Relaxed structures from a DFT study of a free-standing (101) film of 6 cation layers cut from tetragonal (P42/nmc) ZrO2; indexed on a 3.6 × 3.6 × 5.2 Å cell, bare, doped with 2 Ga for Zr and 1 O vacancy per 45 Å² cell

They can include metastable forms, forms that only their symmetry keeps from distorting, and reference structures, such as a clean host or a free molecule. Many lattices were held, and may come from another functional. Learned potentials proposed many of the starting structures, and made any amorphous part.

A film (2 Ga, 47 O and 22 Zr atoms), relaxed in r2SCAN+rVV10:
71
Lattice="7.1895 0 0 3.5947 6.3247 0 0 0 30.9" pbc="T T F"
O 3.56 0.126 7.002
O 7.154 0.125 6.998
O 5.427 3.622 7.21
O 9.02 3.623 7.211
Zr 3.617 4.575 7.827
Zr 7.212 4.573 7.827
Zr 1.89 1.318 7.942
Zr 5.484 1.318 7.941
O 3.651 2.201 8.509
O 7.245 2.196 8.514
O 5.391 5.765 8.762
O 8.99 5.765 8.761
O 3.609 4.354 9.914
O 7.202 4.354 9.911
O 1.851 1.574 10.169
O 5.44 1.574 10.17
Zr 3.646 2.469 10.766
Zr 7.241 2.466 10.767
Zr 5.431 5.596 10.818
Zr 9.029 5.598 10.817
O 3.635 0.139 11.404
O 7.23 0.15 11.39
O 5.418 3.703 11.67
O 9.007 3.704 11.664
O 3.615 2.27 12.852
O 7.225 2.271 12.862
O 5.424 5.85 13.165
O 9.031 5.845 13.157
Zr 3.635 0.395 13.739
Zr 9.023 3.546 13.74
Zr 7.224 0.398 13.753
Zr 5.434 3.553 13.751
O 7.232 4.409 14.328
O 3.631 4.382 14.355
O 1.829 1.674 14.644
O 5.415 1.672 14.621
O 3.638 0.211 15.816
O 7.183 0.208 15.808
O 5.46 3.818 16.104
O 9.004 3.821 16.129
Zr 5.432 1.515 16.684
Zr 1.861 1.552 16.708
Zr 3.638 4.642 16.708
Zr 7.233 4.678 16.714
O 3.656 2.399 17.194
O 7.222 2.335 17.333
O 5.404 5.946 17.54
O 9.001 5.998 17.635
O 3.572 4.493 18.789
O 7.236 4.497 18.812
O 1.903 1.835 19.07
O 5.41 1.786 19.211
Zr 5.391 5.776 19.552
Zr 7.295 2.615 19.684
Zr 9.065 5.836 19.688
Zr 3.668 2.673 19.949
O 3.505 0.268 20.332
O 7.32 0.314 20.32
O 9.099 3.932 20.715
O 5.261 4.122 20.709
O 6.999 2.487 21.657
O 3.948 2.298 21.942
O 8.986 6.319 21.929
Ga 3.576 0.418 22.299
Ga 9.045 4.478 22.517
Zr 7.136 0.767 22.76
Zr 5.477 3.567 22.76
O 1.885 0.648 22.904
O 7.247 4.81 23.011
O 3.585 4.796 23.162
O 6.04 2.023 23.902

A film (2 Ga, 47 O and 22 Zr atoms), relaxed in r2SCAN+rVV10:
71
Lattice="7.1895 0 0 3.5947 6.3247 0 0 0 30.9" pbc="T T F"
O 3.68 0.238 6.999
O 7.266 0.241 7.006
O 5.42 3.738 7.209
O 9.018 3.734 7.212
Zr 3.635 4.685 7.827
Zr 7.228 4.687 7.826
Zr 1.782 1.432 7.944
Zr 5.379 1.424 7.941
O 3.608 2.307 8.514
O 7.201 2.316 8.508
O 5.448 5.878 8.761
O 9.036 5.874 8.763
O 3.643 4.465 9.91
O 7.232 4.467 9.916
O 1.81 1.686 10.168
O 5.412 1.684 10.17
Zr 3.611 2.578 10.766
Zr 7.204 2.582 10.764
Zr 5.416 5.706 10.818
Zr 9.008 5.709 10.819
O 3.617 0.262 11.39
O 7.213 0.25 11.404
O 5.427 3.813 11.67
O 9.029 3.814 11.664
O 3.625 2.382 12.861
O 7.235 2.381 12.852
O 5.422 5.96 13.164
O 9.004 5.956 13.155
Zr 7.21 0.506 13.738
Zr 9.01 3.656 13.74
Zr 3.62 0.509 13.752
Zr 5.41 3.664 13.751
O 3.612 4.52 14.328
O 7.215 4.492 14.355
O 1.832 1.785 14.643
O 5.435 1.783 14.62
O 3.667 0.318 15.807
O 7.213 0.322 15.815
O 5.386 3.929 16.103
O 9.031 3.931 16.13
Zr 5.413 1.625 16.683
Zr 1.794 1.663 16.707
Zr 3.612 4.79 16.714
Zr 7.207 4.752 16.707
O 7.188 2.51 17.194
O 3.624 2.445 17.332
O 5.444 6.056 17.539
O 9.039 6.108 17.635
O 3.612 4.607 18.811
O 7.276 4.604 18.788
O 1.753 1.945 19.069
O 5.436 1.897 19.211
Zr 5.456 5.887 19.551
Zr 3.551 2.726 19.683
Zr 8.971 5.946 19.688
Zr 7.178 2.784 19.948
O 3.527 0.425 20.32
O 7.342 0.379 20.331
O 8.938 4.042 20.713
O 5.587 4.232 20.708
O 3.848 2.598 21.656
O 5.456 0.104 21.928
O 6.898 2.408 21.941
Ga 7.27 0.528 22.299
Ga 8.991 4.587 22.515
Zr 3.711 0.877 22.759
Zr 5.37 3.677 22.76
O 1.772 0.759 22.904
O 3.599 4.919 23.01
O 7.262 4.906 23.161
O 4.807 2.132 23.901

A film (2 Ga, 47 O and 22 Zr atoms), relaxed in r2SCAN+rVV10:
71
Lattice="7.1895 0 0 3.5947 6.3247 0 0 0 30.8" pbc="T T F"
O 3.555 0.146 7.009
O 7.136 0.144 7.005
O 5.335 3.642 7.212
O 8.927 3.64 7.212
Zr 3.539 4.592 7.828
Zr 7.133 4.59 7.829
Zr 1.73 1.338 7.947
Zr 5.321 1.329 7.942
O 3.531 2.22 8.51
O 7.127 2.212 8.516
O 5.337 5.784 8.761
O 8.936 5.779 8.766
O 3.544 4.371 9.917
O 7.136 4.37 9.912
O 1.74 1.592 10.174
O 5.324 1.589 10.169
Zr 3.535 2.487 10.773
Zr 7.124 2.482 10.767
Zr 5.324 5.617 10.817
Zr 8.926 5.617 10.819
O 3.532 0.149 11.411
O 7.124 0.17 11.387
O 5.34 3.723 11.665
O 8.935 3.724 11.674
O 3.574 2.282 12.858
O 7.124 2.285 12.858
O 5.308 5.865 13.155
O 8.938 5.878 13.181
Zr 3.518 0.399 13.744
Zr 5.324 3.57 13.737
Zr 8.903 3.594 13.749
Zr 7.131 0.425 13.77
O 7.108 4.438 14.288
O 3.529 4.389 14.383
O 1.746 1.701 14.599
O 5.371 1.712 14.683
O 3.492 0.212 15.808
O 7.243 0.223 15.837
O 8.846 3.857 16.099
O 5.37 3.898 16.219
Zr 1.725 1.531 16.641
Zr 5.317 1.624 16.737
Zr 3.471 4.64 16.725
Zr 7.128 4.747 16.816
O 3.493 2.43 17.083
O 7.164 2.357 17.423
O 8.948 6.038 17.547
O 5.458 6.105 17.786
O 3.347 4.43 18.761
O 7.33 4.546 18.913
O 5.194 1.957 19.066
O 1.849 1.984 19.48
Zr 9.059 5.778 19.577
Zr 7.008 2.649 19.729
Zr 5.452 6.131 19.836
O 7.119 0.494 20.029
Zr 3.591 2.806 20.097
O 3.8 0.333 20.561
O 5.249 4.212 20.566
O 9.367 4.277 21.048
O 6.814 2.665 21.748
O 1.631 0.037 22.068
O 3.879 2.446 22.146
Ga 4.155 0.6 22.457
Zr 5.548 4.323 22.608
Ga 7.524 1.219 22.768
O 5.934 0.242 22.963
Zr 9.333 4.136 23.073
O 7.378 5.179 23.155
O 8.535 2.464 23.727
O 4.005 4.468 23.795

A film (2 Ga, 47 O and 22 Zr atoms), relaxed in r2SCAN+rVV10:
71
Lattice="7.1895 0 0 3.5947 6.3247 0 0 0 31" pbc="T T F"
O 10.296 5.967 6.981
O 3.603 0.202 7.092
O 5.602 3.483 7.211
O 9.012 3.422 7.596
Zr 5.547 1.039 7.879
Zr 3.83 4.349 7.955
Zr 7.215 4.573 7.989
Zr 2.141 1.38 8.19
O 3.915 2.248 8.75
O 5.411 5.684 8.701
O 7.274 1.614 8.77
O 8.6 5.847 9.135
O 6.795 3.964 9.911
O 3.608 4.482 9.998
O 2.106 1.409 10.295
O 5.464 1.514 10.91
Zr 7.432 2.282 10.937
Zr 5.536 5.502 10.856
Zr 3.749 2.596 11.024
Zr 9.235 5.697 11.117
O 0.31 0.203 11.665
O 9.022 3.677 11.653
O 7.251 5.912 11.782
O 5.009 3.917 12.085
O 3.199 1.965 12.919
O 7.206 2.455 12.995
O 9.273 5.755 13.309
Zr 9.116 3.513 13.825
O 5.445 5.864 13.885
Zr 3.832 0.286 13.953
Zr 7.312 0.583 14.04
Zr 5.619 3.716 14.095
O 7.473 4.515 14.633
O 5.405 1.706 14.665
O 3.641 3.959 14.754
O 1.417 1.936 15.087
O 6.796 0.004 15.946
O 3.603 0.411 15.998
O 5.664 3.806 16.303
Zr 5.505 1.544 16.818
O 9.015 3.918 16.886
Zr 3.809 4.608 16.967
Zr 1.979 1.752 17.082
Zr 7.288 4.92 17.06
O 3.833 2.513 17.494
O 5.357 6.071 17.676
O 7.202 2.07 17.763
O 8.601 6.314 18.12
O 6.807 4.427 19.02
O 3.676 4.644 19.029
O 2.057 1.909 19.323
Zr 5.361 5.857 19.775
O 5.367 2.04 19.954
Zr 7.404 2.689 19.993
Zr 9.055 6.2 20.128
Zr 3.621 2.927 20.299
O 7.338 0.583 20.366
O 8.97 4.214 20.735
O 3.413 0.186 20.828
O 4.907 4.408 21.295
O 7.5 2.722 22.037
O 5.601 0.013 22.303
O 3.209 2.453 22.275
Ga 2.959 0.618 22.661
Zr 8.769 4.337 22.826
Ga 6.815 1.261 23.036
O 1.213 0.291 23.28
Zr 5.004 4.194 23.318
O 6.966 5.22 23.417
O 5.736 2.481 23.949
O 3.13 4.429 24.019

A film (2 Ga, 47 O and 22 Zr atoms), relaxed in r2SCAN+rVV10:
71
Lattice="7.1895 0 0 3.5947 6.3247 0 0 0 30.5" pbc="T T F"
O 3.638 0.223 6.977
O 7.219 0.226 6.984
O 5.377 3.724 7.186
O 8.974 3.718 7.19
Zr 3.591 4.671 7.806
Zr 7.184 4.673 7.803
Zr 1.74 1.421 7.923
Zr 5.338 1.409 7.92
O 3.566 2.293 8.492
O 7.159 2.301 8.488
O 5.403 5.864 8.736
O 8.993 5.859 8.742
O 3.6 4.452 9.89
O 7.185 4.453 9.892
O 1.768 1.67 10.147
O 5.37 1.668 10.15
Zr 3.569 2.563 10.748
Zr 7.163 2.57 10.743
Zr 5.376 5.69 10.793
Zr 8.967 5.695 10.798
O 3.576 0.244 11.369
O 7.174 0.235 11.389
O 5.384 3.799 11.649
O 8.98 3.802 11.641
O 3.568 2.361 12.835
O 7.188 2.368 12.833
O 5.385 5.945 13.14
O 8.964 5.95 13.131
Zr 3.581 0.493 13.73
Zr 7.173 0.488 13.704
Zr 8.973 3.637 13.721
Zr 5.384 3.664 13.735
O 3.577 4.505 14.282
O 7.187 4.491 14.332
O 1.779 1.756 14.62
O 5.374 1.777 14.594
O 3.61 0.304 15.808
O 7.106 0.274 15.797
O 9.012 3.931 16.092
O 5.355 3.99 16.069
Zr 5.409 1.547 16.64
Zr 1.821 1.655 16.689
Zr 7.182 4.73 16.731
Zr 3.578 4.775 16.693
O 7.173 2.491 17.03
O 3.659 2.461 17.274
O 5.377 6.139 17.63
O 8.904 6.005 17.675
O 6.887 4.4 18.794
O 3.569 4.642 18.812
O 1.772 2.302 18.878
O 5.522 1.908 18.992
Ga 7.222 2.655 19.404
Zr 3.66 2.682 19.501
Ga 9.222 6.244 19.503
Zr 5.408 5.669 19.619
O 3.714 0.392 20.039
O 7.35 0.621 20.095
O 5.001 3.928 20.684
O 7.399 2.932 21.325
O 9.169 5.666 21.439
O 3.003 2.379 21.492
O 5.451 6.106 21.894
Zr 3.86 0.435 22.1
Zr 7.312 1.034 22.17
Zr 9.077 3.708 22.633
Zr 5.499 3.938 22.571
O 5.406 1.732 22.796
O 7.312 4.908 23.18
O 3.708 4.333 23.36
O 1.188 2.052 23.523

A film (2 Ga, 47 O and 22 Zr atoms), relaxed in r2SCAN+rVV10:
71
Lattice="7.1895 0 0 3.5947 6.3247 0 0 0 30.6" pbc="T T F"
O 3.59 0.331 7.026
O 7.227 0.321 7.022
O 5.365 3.808 7.232
O 8.961 3.834 7.221
Zr 3.573 4.768 7.845
Zr 7.175 4.77 7.843
Zr 1.738 1.484 7.96
Zr 5.327 1.536 7.968
O 3.548 2.401 8.536
O 7.157 2.398 8.525
O 5.388 5.949 8.79
O 8.978 5.964 8.767
O 3.58 4.554 9.932
O 7.179 4.552 9.934
O 1.756 1.751 10.195
O 5.359 1.772 10.175
Zr 3.552 2.662 10.786
Zr 7.157 2.665 10.775
Zr 8.954 5.779 10.818
Zr 5.362 5.787 10.858
O 3.578 0.346 11.411
O 7.142 0.332 11.434
O 5.366 3.88 11.683
O 8.976 3.894 11.671
O 3.549 2.466 12.887
O 7.199 2.471 12.862
O 5.37 6.051 13.15
O 8.946 5.989 13.177
Zr 7.138 0.584 13.729
Zr 3.582 0.577 13.757
Zr 5.352 3.703 13.769
Zr 8.949 3.754 13.767
O 3.586 4.614 14.35
O 7.122 4.574 14.378
O 1.764 1.809 14.617
O 5.398 1.848 14.607
O 3.743 0.382 15.822
O 7.049 0.404 15.851
O 5.309 3.887 16.149
O 8.974 4.033 16.055
Zr 1.693 1.666 16.616
Zr 3.564 4.843 16.695
Zr 7.113 4.816 16.729
Zr 5.352 1.637 16.78
O 7.214 2.604 17.196
O 3.43 2.461 17.336
O 5.412 6.132 17.397
O 8.998 6.023 17.777
O 3.97 4.56 18.763
O 6.832 4.619 18.812
O 5.413 2.176 18.92
O 1.536 1.701 19.168
Ga 7.124 2.832 19.379
Zr 3.438 2.696 19.46
Zr 5.298 5.94 19.527
Ga 8.906 5.824 19.634
O 3.755 0.576 20.123
O 8.993 4.017 20.15
O 6.923 0.112 20.476
O 6.893 2.85 21.267
O 5.718 5.436 21.494
O 3.586 2.759 21.577
Zr 3.559 0.728 22.193
Zr 8.587 3.539 22.208
O 8.629 5.615 22.206
Zr 6.953 0.325 22.479
Zr 5.398 3.683 22.676
O 1.625 1.44 22.806
O 5.313 1.575 23.121
O 3.843 4.909 23.323
O 7.112 3.91 23.578

A film (2 Ga, 47 O and 22 Zr atoms), relaxed in r2SCAN+rVV10:
71
Lattice="7.1895 0 0 3.5947 6.3247 0 0 0 30.4" pbc="T T F"
O 3.441 0.301 7.003
O 7.199 0.333 7.144
O 9.046 3.834 7.222
O 5.357 3.754 7.258
Zr 3.591 4.722 7.847
Zr 7.213 4.765 7.91
Zr 1.864 1.41 7.989
Zr 5.499 1.569 8.03
O 7.245 2.495 8.487
O 3.623 2.337 8.655
O 5.467 5.87 8.83
O 8.874 5.95 8.78
O 3.568 4.587 9.915
O 7.218 4.509 10.071
O 1.734 1.678 10.205
O 5.522 1.715 10.198
Zr 3.61 2.627 10.812
Zr 7.24 2.631 10.838
Zr 9.033 5.71 10.848
Zr 5.372 5.713 10.886
O 3.617 0.419 11.241
O 7.203 0.223 11.621
O 5.249 3.811 11.704
O 9.143 3.798 11.702
O 7.201 2.517 12.888
O 3.607 2.337 13.045
Ga 3.618 0.509 13.221
O 5.606 5.938 13.172
O 8.809 5.928 13.164
Zr 7.203 0.477 13.824
Zr 5.406 3.639 13.837
Zr 8.999 3.639 13.836
O 3.609 4.676 14.086
O 7.202 4.426 14.64
O 1.619 1.696 14.688
O 5.589 1.692 14.684
O 7.204 0.197 16.051
O 5.186 3.831 16.1
O 9.216 3.826 16.095
Ga 3.603 4.715 16.606
Zr 1.734 1.593 16.708
Zr 5.483 1.585 16.702
Zr 7.207 4.617 16.705
O 7.199 2.59 17.234
O 3.612 2.085 17.29
O 5.816 6.036 17.398
O 8.582 6.041 17.386
O 3.568 4.612 18.496
O 7.222 4.522 18.865
O 1.723 1.745 18.965
O 5.506 1.706 18.973
Zr 3.614 2.659 19.459
Zr 5.473 5.779 19.506
Zr 8.978 5.789 19.528
Zr 7.199 2.642 19.634
O 3.613 0.44 20.102
O 7.25 0.246 20.216
O 5.288 3.865 20.358
O 9.069 3.87 20.426
O 7.108 2.442 21.629
O 3.605 2.495 21.551
O 5.501 5.939 21.795
O 8.988 6.057 21.784
Zr 7.328 0.441 22.348
Zr 3.673 0.68 22.404
Zr 5.393 3.634 22.487
Zr 8.976 3.665 22.5
O 3.594 4.668 23.106
O 7.227 4.528 23.154
O 1.777 1.725 23.255
O 5.195 1.819 23.397

A film (2 Ga, 47 O and 22 Zr atoms), relaxed in r2SCAN+rVV10:
71
Lattice="7.1895 0 0 3.5947 6.3247 0 0 0 30.4" pbc="T T F"
O 0.226 0.239 7.022
O 3.615 0.3 7.183
O 5.437 3.726 7.302
O 8.976 3.793 7.272
Zr 3.61 4.738 7.923
Zr 7.231 4.682 7.915
Zr 1.753 1.372 8.03
Zr 5.303 1.537 8.064
O 3.568 2.443 8.576
O 7.169 2.286 8.659
O 9.134 5.939 8.805
O 5.379 5.832 8.887
O 7.325 4.489 9.959
O 3.57 4.504 10.093
O 1.824 1.685 10.232
O 5.321 1.691 10.253
Zr 3.554 2.598 10.825
Zr 7.173 2.576 10.886
Zr 5.337 5.698 10.944
Zr 9 5.685 10.886
O 7.192 0.377 11.424
O 3.562 0.244 11.495
O 5.546 3.818 11.741
O 8.913 3.748 11.796
O 3.742 2.401 12.876
O 9.003 5.996 13.093
O 7.138 2.382 13.178
O 5.356 5.939 13.192
Zr 3.599 0.501 13.604
Zr 7.164 0.401 13.91
Zr 5.34 3.571 13.921
Zr 8.935 3.609 13.892
O 3.507 4.522 14.17
O 7.237 4.717 14.524
O 2.052 1.66 14.715
O 5.165 1.581 14.863
O 0.162 0.181 15.914
O 5.232 4.08 15.971
O 9.059 3.836 16.159
Ga 3.542 4.712 16.582
Zr 7.135 4.652 16.747
Zr 1.685 1.644 16.772
Ga 5.288 1.586 16.772
O 6.958 2.51 17.125
O 3.627 2.286 17.29
O 8.621 6.138 17.327
O 5.843 6.139 17.48
O 3.578 4.729 18.467
O 7.311 4.521 18.803
O 1.676 1.91 18.902
O 5.378 1.719 19.067
Zr 3.562 2.751 19.467
Zr 5.342 5.838 19.533
Zr 8.93 5.878 19.476
Zr 7.073 2.646 19.573
O 3.488 0.445 20.115
O 7.194 0.394 20.174
O 5.308 3.94 20.317
O 9.224 3.99 20.44
O 3.728 2.499 21.596
O 7.202 2.597 21.558
O 8.928 6.168 21.746
O 5.351 6.01 21.793
Zr 3.469 0.6 22.333
Zr 7.102 0.658 22.398
Zr 5.394 3.703 22.476
Zr 9.025 3.747 22.474
O 3.568 4.709 23.122
O 7.214 4.702 23.083
O 1.841 1.817 23.238
O 5.612 1.881 23.378

A film (2 Ga, 47 O and 22 Zr atoms), relaxed in r2SCAN+rVV10:
71
Lattice="7.1895 0 0 3.5947 6.3247 0 0 0 30.3" pbc="T T F"
O 3.658 0.373 6.99
O 7.157 0.368 6.993
O 9.008 3.909 7.127
O 5.403 3.792 7.185
Zr 3.603 4.795 7.788
Zr 7.214 4.794 7.8
Zr 1.817 1.506 7.923
Zr 5.409 1.578 7.903
O 3.553 2.453 8.499
O 7.265 2.464 8.465
O 8.997 5.94 8.736
O 5.416 5.979 8.686
O 3.734 4.588 9.896
O 7.082 4.579 9.912
O 5.417 1.846 10.044
O 1.804 1.685 10.195
Zr 3.6 2.682 10.743
Zr 7.213 2.676 10.736
Zr 9.013 5.787 10.738
Zr 5.396 5.76 10.818
O 3.721 0.383 11.37
O 7.097 0.352 11.422
O 9.024 3.938 11.526
O 5.376 3.812 11.783
O 3.359 2.468 12.826
O 7.433 2.467 12.761
O 5.414 6.158 12.933
O 9.003 5.854 13.347
Zr 3.593 0.599 13.576
Zr 7.224 0.616 13.664
Ga 5.416 3.682 13.674
Zr 8.989 3.673 13.707
O 6.988 4.457 14.414
O 5.445 1.94 14.45
O 3.951 4.497 14.526
O 1.647 1.747 14.584
O 3.584 0.477 15.622
O 7.09 0.371 15.865
O 9.114 3.898 15.916
Ga 3.493 4.868 16.438
Zr 1.868 1.432 16.534
Zr 5.359 1.462 16.547
Zr 7.278 4.782 16.496
O 6.876 2.806 16.973
O 5.484 5.683 17.154
O 3.64 2.41 17.268
O 8.677 5.961 17.361
O 3.478 4.779 18.376
O 1.482 1.529 18.587
O 5.559 1.511 18.837
O 7.203 4.648 18.815
Zr 7.14 2.69 19.336
Zr 3.588 2.647 19.363
Zr 5.341 5.735 19.384
Zr 8.997 5.737 19.431
O 3.45 0.625 19.979
O 5.181 3.741 20.05
O 9.128 3.616 20.148
O 7.216 0.123 20.349
O 7.09 2.583 21.353
O 8.658 5.647 21.548
O 3.667 2.547 21.638
O 5.68 5.592 21.629
Zr 3.58 0.632 22.186
Zr 5.486 3.631 22.283
Zr 8.89 3.608 22.304
Zr 7.139 0.386 22.38
O 1.679 1.483 22.965
O 3.513 4.73 22.991
O 5.47 1.39 23.073
O 7.208 4.151 23.31

A film (2 Ga, 47 O and 22 Zr atoms), relaxed in r2SCAN+rVV10:
71
Lattice="7.1895 0 0 3.5947 6.3247 0 0 0 30.3" pbc="T T F"
O 9.004 4.258 6.99
O 3.673 0.691 7.233
O 7.071 0.6 7.335
O 5.31 3.675 7.31
Zr 5.345 1.697 7.921
Zr 3.497 4.798 7.998
Zr 7.285 4.777 8.019
Zr 1.782 1.448 8.117
O 7.476 2.813 8.673
O 5.461 5.857 8.663
O 3.262 2.762 8.753
O 8.891 5.821 8.949
O 5.418 1.959 9.951
O 3.736 4.789 10.157
O 1.655 1.455 10.322
O 6.98 4.667 10.251
Zr 3.605 2.668 10.87
Zr 7.138 2.672 10.917
Zr 5.386 5.758 10.938
Zr 8.94 5.715 10.967
O 3.764 0.569 11.466
O 8.999 3.756 11.487
O 6.875 0.556 11.713
O 5.278 3.624 11.924
O 3.286 2.443 12.938
O 5.438 5.994 13.032
O 7.28 2.726 13.152
O 8.68 5.599 13.327
Zr 3.564 0.618 13.753
Zr 7.262 0.648 13.767
Zr 9.079 3.622 13.806
Ga 5.299 3.535 13.864
O 5.294 1.708 14.437
O 3.727 4.503 14.385
O 1.79 1.602 14.678
O 7.041 0.33 15.715
O 3.651 0.138 15.849
O 5.753 3.906 15.777
O 8.789 3.947 15.887
Zr 5.43 1.461 16.638
Zr 3.602 4.729 16.593
Ga 7.218 4.722 16.627
Zr 1.8 1.479 16.725
O 3.614 2.549 16.954
O 7.216 2.244 17.367
O 5.159 5.935 17.474
O 9.234 5.935 17.54
O 7.176 4.59 18.518
O 3.639 4.464 18.774
O 1.928 1.694 18.931
O 5.304 1.726 18.878
Zr 7.197 2.643 19.482
Zr 3.624 2.616 19.563
Zr 5.4 5.72 19.557
Zr 9.013 5.726 19.565
O 7.198 0.393 20.106
O 3.623 0.231 20.256
O 5.536 3.814 20.406
O 8.886 3.823 20.387
O 7.223 2.424 21.613
O 3.612 2.461 21.565
O 5.352 5.95 21.801
O 9.065 5.937 21.836
Zr 3.609 0.497 22.396
Zr 7.207 0.574 22.377
Zr 5.404 3.608 22.513
Zr 9.016 3.608 22.5
O 7.203 4.61 23.115
O 3.62 4.492 23.174
O 1.869 1.704 23.31
O 5.374 1.71 23.307

A film (2 Ga, 47 O and 22 Zr atoms), relaxed in r2SCAN+rVV10:
71
Lattice="7.1895 0 0 3.5947 6.3247 0 0 0 30.4" pbc="T T F"
O 8.91 4.091 6.997
O 7.12 0.7 7.265
O 3.687 0.466 7.365
O 5.588 3.513 7.36
Zr 5.387 1.55 8.008
Zr 3.478 4.669 7.982
Zr 7.274 4.678 8.028
Zr 1.82 1.342 8.158
O 3.392 2.721 8.574
O 5.272 5.714 8.636
O 9.102 5.735 8.86
O 7.578 2.68 8.969
O 5.263 1.642 10.142
O 3.692 4.598 10.203
O 2.253 1.232 10.293
O 7.122 4.897 10.281
Zr 9.114 5.651 10.91
Zr 3.59 2.653 10.955
Zr 7.075 2.676 10.994
Zr 5.309 5.67 10.975
O 7.138 0.458 11.406
O 9.001 3.723 11.558
O 5.427 3.622 11.888
O 3.4 2.103 12.865
O 7.536 2.33 12.857
O 5.59 6.125 12.938
O 8.739 6.015 12.977
Ga 3.582 0.449 13.774
Zr 7.205 0.531 13.782
Zr 8.953 3.536 13.822
Ga 5.391 3.66 13.9
O 3.697 4.558 14.022
O 7.086 4.355 14.39
O 5.599 1.874 14.514
O 1.599 1.704 14.757
O 3.672 0.356 15.642
O 7.032 0.229 15.82
O 9.046 3.958 15.959
O 5.313 3.851 16.155
Zr 5.385 1.59 16.589
Zr 7.181 4.773 16.591
Zr 1.792 1.562 16.746
Zr 3.595 4.734 16.721
O 7.207 2.483 17.219
O 3.552 2.425 17.299
O 5.427 6.01 17.512
O 8.846 6.018 17.563
O 7.124 4.579 18.749
O 3.577 4.613 18.751
O 1.758 1.791 19.048
O 5.387 1.826 18.992
Zr 3.585 2.68 19.6
Zr 7.157 2.71 19.585
Zr 8.946 5.825 19.632
Zr 5.381 5.815 19.662
O 3.578 0.412 20.237
O 7.152 0.368 20.258
O 5.339 3.922 20.505
O 8.969 3.935 20.483
O 7.162 2.527 21.644
O 3.559 2.521 21.656
O 5.378 6.085 21.881
O 8.945 6.075 21.914
Zr 7.159 0.635 22.45
Zr 3.569 0.655 22.481
Zr 5.365 3.709 22.593
Zr 8.953 3.712 22.573
O 3.57 4.667 23.192
O 7.154 4.65 23.211
O 1.768 1.826 23.4
O 5.359 1.828 23.403

A film (2 Ga, 47 O and 22 Zr atoms), relaxed in r2SCAN+rVV10:
71
Lattice="7.1895 0 0 3.5947 6.3247 0 0 0 30.6" pbc="T T F"
O 9.141 4.161 7.013
O 3.75 0.913 7.064
O 7.184 0.585 7.325
O 5.38 3.734 7.311
Zr 5.418 1.707 7.92
Zr 3.616 4.858 7.933
Zr 1.942 1.526 8.031
Zr 7.364 4.725 8.005
O 7.53 2.817 8.605
O 5.7 5.943 8.622
O 3.421 2.756 8.828
O 8.848 5.903 8.861
O 5.56 1.879 9.97
O 3.765 4.992 10.007
O 1.693 1.498 10.274
O 7.104 4.667 10.282
Zr 3.653 2.64 10.882
Zr 7.244 2.661 10.884
Zr 5.461 5.805 10.867
Zr 9.026 5.78 10.909
O 3.817 0.649 11.46
O 9.213 3.799 11.509
O 6.974 0.558 11.758
O 5.201 3.696 11.771
O 5.542 6.013 12.942
O 7.305 2.894 12.963
O 3.441 2.466 13.255
O 8.762 5.678 13.285
Zr 7.184 0.387 13.797
Zr 5.41 3.591 13.843
Zr 3.554 0.524 13.894
Zr 9.025 3.65 13.888
O 3.751 4.732 14.225
O 5.599 1.603 14.51
O 1.454 1.542 14.712
O 6.857 4.76 14.822
O 9.117 3.979 15.937
O 3.518 1.004 15.984
O 7.012 0.077 16.146
O 5.092 3.47 16.253
Ga 1.59 1.091 16.557
Ga 3.599 4.572 16.626
Zr 5.432 1.387 16.688
Zr 7.194 4.484 16.81
O 7.444 2.376 17.22
O 5.538 5.77 17.489
O 8.473 5.931 17.684
O 3.228 4.124 18.45
O 5.337 2.041 18.732
O 2.052 1.576 18.963
O 7.056 4.325 19.009
Zr 7.374 2.333 19.45
O 7.194 0.202 19.597
Zr 9.087 5.431 19.552
Zr 5.582 5.795 19.583
Zr 3.678 2.572 19.752
O 3.858 0.316 20.276
O 8.953 3.584 20.571
O 4.909 4.101 20.669
O 6.729 2.193 21.413
O 1.814 0.135 21.781
O 9.263 5.808 21.825
O 3.543 2.374 21.898
Zr 3.879 0.347 22.368
Zr 5.362 3.489 22.575
Zr 9.175 3.719 22.625
Zr 7.288 0.689 22.703
O 7.155 4.639 22.964
O 3.756 4.586 23.374
O 5.345 1.529 23.471
O 1.233 2.109 23.587
